Calculated properties

## W in Pm-3n, (311) surface, 5.9 Å film
DFT-PBEsol results
density of states within about 0.2 eV of the Fermi level: 0.935 states/eV per atom

## Ir2Si in Pnma, Co substituting for Ir (site 1 of 2), 1 in 16
DFT-PBEsol results
substitution energy: 0.10 eV

## Ba6Ni5O15 in R32, #155, Al_Ni defect (site 3 of 3), sublattice concentration 1/5
PBEsol+SOC results
net spin moment of the cell: 2.996 μB
largest spin moment on one atom: 1.704 μB
largest orbital moment on one atom, in size: 0.791 μB

## RbTlIn2I4 in P2/m
mBEEF results
formation energy: -0.93 eV per atom

## Ru3Co6Cu5 in P3m1, #156, Au_Ru defect (site 2 of 3), 16.7% Au doping
DFT-PBEsol results
remark: doubtful: the result may have an error that comes from the set-up or the analysis
net spin moment of the cell: 14.88 μB

## Ru2PtNiAl4 in P4/mmm, (110) surface, 8.5 Å film
r2SCAN+rVV10 results
work function: 4.96 eV

## titanium sesquioxide in Immm, #71
DFT-PBEsol results
density of states within about 0.4 eV of the Fermi level: 0.464 states/eV per atom

## Y2Ir3Ga in P63/mmc, #194, Zn_Ga defect, sublattice concentration 1/6
DFT-PBEsol results
substitution energy: 0.79 eV